First-principles data

hybrid DFT (HSE06) gives CaGeF [R-3m, no. 166] a theoretical minimum direct band gap of 2.04 eV and a theoretical band gap in the presence of spin-orbit coupling of 1.75 eV.